| formula | symmetry | case | theory | mean outward shift of the defect site's first shell of neighbours [Å] | largest shift of a host atom [Å] |
|---|---|---|---|---|---|
| Y-Rh-Sn compound YRh₂Sn | No. 194 | Vac_{Y}[0] center, 32 atoms per supercell | r2SCAN | -0.050 | 0.196 |
| Mn-Au-In compound MnAu₅In | No. 123 | Vac_{Mn}[0] center, 28 atoms per supercell | r2SCAN | -0.026 | 0.074 |